Calculated properties

With r²SCAN (free layers: 2, k points: 12, layers: 6, vacuum ang: 18), we obtain for an oxygen adlayer on Tc(0001) an adsorption energy of oxygen at a coverage of 1/4 ML of -3.90 eV, an O adsorption energy (θ = 1/4 → 1/2 ML) of -3.62 eV, a work-function change Δφ at 1/4 monolayer of 0.30 eV and an O–surface stretching frequency at 1/4 ML of 527 cm-1.

With PET-MAD (a learned potential), we obtain for atomic oxygen on the Os monolayer supported on Pt(111) at a strain of +8.3% an adsorption energy of oxygen at a coverage of 1/4 ML of -5.62 eV, an O adsorption energy (θ = 1/4 → 1/2 ML) of -4.05 eV, a ΔE_ads(O, 1/2 → 1 ML) of -2.32 eV and an O–surface stretching frequency at 1/4 ML of 381 cm-1.